Q: What does r2SCAN+rVV10 give for LiBaLaBr6 in P-31c?
A: The volume is 35.2 Å³ per atom.

Q: What does r2SCAN meta-GGA give for Ca8AgIn2 in C2/m, monoclinic?
A: The interband ε2 (0.5 eV) is 49, the interband ε2 (0.75 eV) is 43, the interband ε2 (1 eV) is 33, the interband ε2 (1.25 eV) is 26, the interband ε2 (1.5 eV) is 20 and the interband ε2 (2 eV) is 11.

Q: What does r2SCAN+rVV10 give for Sb8Se3S9 in P-1, triclinic?
A: The mean Bader charge (Sb) is 1.21 e, the mean Bader charge (Se) is -0.66 e and the mean Bader charge (S) is -0.86 e.

Q: What does r2SCAN shifted to the HSE06 gap give for BaVO3Cl in Pnma, orthorhombic?
A: The onset of direct absorption at 1 per μm is 3.79 eV, the calculated onset above band gap is 0.16 eV, the onset of direct absorption at 10 per μm is 4.64 eV, the direct absorption at 589 nm is 0.00 per μm and the efficiency of an ideal solar cell 0.5 μm thick by direct absorption is 0.3 %.